formula	space group	case	theory	computed smallest direct gap [eV]
Na3TaF8	C2/c, monoclinic	+2% biaxial strain in (100), no Poisson relaxation	GW (G₀W₀@PBE)	9.053